Calculated properties

Calculations on the aqueous conversion of [Hf(C9H6NO)(OH)(H2O)5]²⁺ (dodecahedral, singlet, ligand bound by 1 phenolic O and 1 ring N) to [Hf(C9H7NO)(OH)2(H2O)4]²⁺ (capped trigonal prismatic, singlet, ligand bound by 1 phenolic O, protonated at ring N) (balanced by liquid water; ligand, in any protonation state: 8-hydroxyquinolinate) with r2SCAN-D4/SMD//B3LYP-D4 with no outer waters (remark: not checked against measurements) yield a standard Gibbs energy change at 25 °C of -5.0 kJ/mol. Calculations on the aqueous conversion of [Sr(C4H5O6)(H2O)7]⁺ (dodecahedral, singlet, ligand bound by 1 carboxyl O, protonated at alcohol O ×2 and carboxyl O) to [Sr(C4H5O6)(H2O)5]⁺ (dodecahedral, singlet, ligand bound by 2 alcohol OH and 1 carboxyl O, protonated at carboxyl O and coordinated alcohol O ×2) (balanced by liquid water; ligand, in any protonation state: L-tartrate) with r2SCAN-D4/SMD//B3LYP-D4 with no outer waters (remark: not checked against measurements) yield a standard Gibbs energy change at 25 °C of 14.7 kJ/mol. Calculations on the aqueous conversion of [Zn(C7H4O3)(H2O)4] (octahedral, singlet, ligand bound by 1 carboxyl O and 1 phenolic O) to [Zn(C7H4O3)(H2O)3] (trigonal bipyramidal, singlet, ligand bound by 1 carboxyl O and 1 phenolic O) (balanced by liquid water; ligand, in any protonation state: salicylate) with PBE0-D3(BJ)/SMD//B3LYP-D4 with no outer waters (remark: not checked against measurements) yield a standard Gibbs energy change at 25 °C of -5.9 kJ/mol. With ωB97M-V/SMD//B3LYP-D4 with no outer waters, we obtain for the aqueous conversion of [Ru(C2H7NO)2(H2O)2]²⁺ (octahedral, singlet, ligand bound by 2 alcohol OH and 2 amine N, protonated at coordinated alcohol O ×2) to [Ru(C2H7NO)2(H2O)4]²⁺ (octahedral, singlet, ligand bound by 2 amine N, protonated at alcohol O ×2) (balanced by liquid water; ligand, in any protonation state: ethanolamine) (remark: not checked against measurements) a standard Gibbs energy change at 25 °C of 42.6 kJ/mol. Calculations on the aqueous conversion of [Mo(C2H3O2)(OH)3(H2O)2] (distorted octahedral, triplet, ligand bound by 1 carboxyl O) to [MoO(C2H3O2)(OH)(H2O)3] (octahedral, singlet, ligand bound by 1 carboxyl O) (balanced by liquid water; ligand, in any protonation state: acetate) with LC-ωPBE-D3(BJ)/SMD//B3LYP-D4 with no outer waters (remark: not checked against measurements) yield a standard Gibbs energy change at 25 °C of 35.9 kJ/mol. With PBE0-D3(BJ)/SMD//B3LYP-D4 with no outer waters, we obtain for the aqueous conversion of [Mg(SO4)(OH)(H2O)4]⁻ (octahedral, singlet, ligand bound by 1 sulfuryl O) to [Mg(SO4)(OH)(H2O)3]⁻ (trigonal bipyramidal, singlet, ligand bound by 1 sulfuryl O) (balanced by liquid water; ligand, in any protonation state: sulfate) (remark: not checked against measurements) a standard Gibbs energy change at 25 °C of -4.2 kJ/mol. With ωB97M-V/SMD//B3LYP-D4 with no outer waters, we obtain for the aqueous conversion of [Cu(C3H5O3)(H2O)2] (distorted T-shaped, singlet, ligand bound by 1 carboxyl O, protonated at alcohol O) to [Cu(C3H5O3)(H2O)] (T-shaped, singlet, ligand bound by 1 alcohol OH and 1 carboxyl O, protonated at coordinated alcohol O) (balanced by liquid water; ligand, in any protonation state: L-lactate) (remark: not checked against measurements) a standard Gibbs energy change at 25 °C of -1.3 kJ/mol. Calculations on the aqueous conversion of [Ag(C2H4NO2)2]⁻ (distorted T-shaped, singlet, ligand bound by 2 amine N and 1 carboxyl O) to [Ag(C2H4NO2)2]⁻ (seesaw, singlet, ligand bound by 2 amine N and 2 carboxyl O) (ligand, in any protonation state: glycinate) with PBE0-D3(BJ)/SMD//B3LYP-D4 with no outer waters (remark: not checked against measurements) yield a standard Gibbs energy change at 25 °C of 1.9 kJ/mol. Calculations on the aqueous conversion of [Zr(C7H5O2)(OH)3(H2O)2] (octahedral, singlet, ligand bound by 1 carboxyl O) to [Zr(C7H5O2)(OH)3(H2O)3] (pentagonal bipyramidal, singlet, ligand bound by 1 carboxyl O) (balanced by liquid water; ligand, in any protonation state: benzoate) with ωB97M-V/SMD//B3LYP-D4 with 12 explicit outer waters and a learned potential's vibrations (remark: not checked against measurements; unsure by about 10 kJ/mol) yield a standard Gibbs energy change at 25 °C of 9.0 kJ/mol. Calculations on the aqueous conversion of [Ta(C2H4O2)(OH)4]⁻ (distorted octahedral, singlet, ligand bound by 2 alcohol O) to [Ta(C2H5O2)(OH)5]⁻ (octahedral, singlet, ligand bound by 1 alcohol O, protonated at alcohol O) (balanced by liquid water; ligand, in any protonation state: ethylene glycol) with ωB97M-V/SMD//B3LYP-D4 with no outer waters (remark: not checked against measurements) yield a standard Gibbs energy change at 25 °C of 16.0 kJ/mol. Calculations on the aqueous conversion of [CeF3(OH)(H2O)2]⁻ (roughly octahedral, doublet) to [CeF3(OH)]⁻ (tetrahedral, doublet) (balanced by liquid water) with ωB97M-V/SMD//B3LYP-D4 with no outer waters (remark: not checked against measurements) yield a standard Gibbs energy change at 25 °C of -7.7 kJ/mol. With ωB97M-V/SMD//B3LYP-D4 with no outer waters, we obtain for the aqueous conversion of [Hf(C5HF6O2)(OH)3(H2O)] (distorted octahedral, singlet, ligand bound by 2 carbonyl O) to [Hf(C5HF6O2)(OH)3(H2O)2] (capped octahedral, singlet, ligand bound by 2 carbonyl O) (balanced by liquid water; ligand, in any protonation state: hexafluoroacetylacetonate) (remark: not checked against measurements) a standard Gibbs energy change at 25 °C of 15.6 kJ/mol. With r2SCAN-D4/SMD//B3LYP-D4 with no outer waters, we obtain for the aqueous conversion of [Zr(HPO4)(OH)(H2O)4]⁺ (pentagonal bipyramidal, singlet, ligand bound by 2 phosphoryl O, protonated at phosphoryl O) to [Zr(H2PO4)(OH)2(H2O)3]⁺ (octahedral, singlet, ligand bound by 1 phosphoryl O, protonated at phosphoryl O ×2) (balanced by liquid water; ligand, in any protonation state: phosphate) (remark: not checked against measurements) a standard Gibbs energy change at 25 °C of 11.2 kJ/mol.